DFT results

[optB88-vdW] AlIn2BN4 (Cm, monoclinic) (remark: doubtful: the cell and its end members may not have kept one structure): alloy formation enthalpy from the Cm parent compounds AlInN2 and InBN2 = 38.93 meV per atom